Calculated properties

[PET-MAD-S 1.6 (machine-learned potential)] ordered Ge0.25Si0.75 (space group P2/m), +0.8% biaxial strain in the (001) plane: volume = 21.0 Å^3/atom
[r2SCAN] Ru2Ge3 (space group P-4c2), +0.75% biaxial strain in the (001) plane: hole effective mass (harmonic mean over directions) = 0.281 m0, E_strained − E_unstrained = 1.682 meV/atom, mean biaxial stress (tension positive) = 2.488 GPa